{"compound": "AgGaS2", "space_group": "P-4m2", "method": "r²SCAN", "elastic constant C33 [GPa]": 101.7, "elastic constant C44 [GPa]": 26.53, "isotropic Poisson ratio (VRH)": 0.355, "isotropic aggregate V_P [km s⁻¹]": 4.593, "polycrystalline shear wave velocity [km s⁻¹]": 2.175, "θ_D^el [K]": 262.4, "experiment": "AgGaS2 (I-42d): Poisson's ratio = 0.37, Debye temperature = 255 K (single crystal)"}
{"compound": "Cs2InH5", "space_group": "P4/mmm", "method": "PBEsol", "frequency of the lowest Γ-point optical mode (negative values denote imaginary frequencies) [1/cm]": 43.57}